Calculated properties

| formula | method | remark | result |
|---|---|---|---|
| a single Pt adatom on Au(111) | transition-state theory on PBEsol with r²SCAN+rVV10's prefactor | the same calculation in r2SCAN+rVV10 missed its lab check on barriers | jump rate per path along the easiest diffusion direction at 25 °C 2.7e+09 s⁻¹; jump rate per path along the easiest diffusion direction at 100 °C 1e+10 s⁻¹; jump rate per path along the easiest diffusion direction at 250 °C 4.9e+10 s⁻¹ |
| lone Ti atom adsorbed on Ni(111) with both in-plane lattice constants expanded by 1.5% | transition-state theory on r²SCAN+rVV10 with RPBE's prefactor | not checked against measurements | jump rate per path along the easiest diffusion direction at 25 °C 1.6e+10 s⁻¹; jump rate per path along the easiest diffusion direction at 100 °C 4.5e+10 s⁻¹ |
| single Mo adatom on Pb-substituted Al(111) (Pb in 1/4 of the top layer) | transition-state theory on RPBE | not checked against measurements; the adatom is metastable, as it's lower once it enters or rearranges the surface; functionals disagree on its spin; the added element's arrangement is assumed; the prefactor is assumed, and may be tenfold off | jump rate per path along the easiest diffusion direction at 25 °C 1.4 s⁻¹; jump rate per path along the easiest diffusion direction at 100 °C 600 s⁻¹; jump rate per path along the easiest diffusion direction at 250 °C 660000 s⁻¹; jump rate per path along the easiest diffusion direction at 400 °C 3.5e+07 s⁻¹ |
| Pb/Ta(110) (single adatom) | transition-state theory on r²SCAN+rVV10 | this method missed its lab check on barriers | jump rate per path along the easiest diffusion direction at 25 °C 4.8e+09 s⁻¹; jump rate per path along the easiest diffusion direction at 100 °C 1.3e+10 s⁻¹ |